Computed values

Calculations on IrCoGa2 [P4/mmm, tetragonal] with HSE06 hybrid DFT yield a net magnetic moment μ of 0.2 μ_B/atom.
With DFT (PBEsol), we obtain for the (11-20) face of La2NiTiO6 [R-3, rhombohedral] (5.6 Å thin film) (remark: not the ground state) a net magnetic moment μ of 0.2 μ_B/atom.
With DFT (PBEsol), we obtain for the (0001) face of ErH3O3 [P63/m, hexagonal] (7.0 Å thin film) (remark: not the ground state) a net magnetic moment μ of 0.4 μ_B/atom.
Calculations on Mg2Co3CuO6 [Pm] with DFT (PBEsol) (remark: not the ground state) yield a net magnetic moment μ of 0.7 μ_B/atom.
Calculations on the (110) face of Co3Pt5 [P4/mmm, tetragonal] (9.5 Å thin film) with HSE06 hybrid DFT (remark: doubtful: the cells may be in different spin or electronic states, so their differences needn't come from the stated change) yield a net magnetic moment μ of 1.0 μ_B/atom.
Calculations on the (100) face of MnGe2 [I4/mcm, tetragonal] (11.7 Å thin film) with r2SCAN+rVV10 yield a net magnetic moment μ of 1.0 μ_B/atom.
With PBEsol+SOC, we obtain for ScMnGe [P4/nmm, tetragonal] a net magnetic moment μ of 0.7 μ_B/atom.
Calculations on inverse trirutile WV2O6 with LDA+U yield a net magnetic moment μ of 0.4 μ_B/atom.
Calculations on a (001)-oriented film of Fe4Al3 (thickness ≈ 10 Å, indexed as {100} in the underlying cubic cell) with DFT (PBEsol) yield a net magnetic moment μ of 1.1 μ_B/atom.
Calculations on AgCrP2S6 [P2/c, monoclinic] with HSE06 hybrid DFT (remark: not the ground state) yield a net magnetic moment μ of 0.3 μ_B/atom.
Calculations on the (110) surface of FePt4 [I4/m] (13.0 Å film) with TASK yield a net magnetic moment μ of 1.0 μ_B/atom.
With DFT (PBEsol), we obtain for the (100) face of LaCoPO [P4/nmm, tetragonal] (9.7 Å thin film) a net magnetic moment μ of 0.0 μ_B/atom.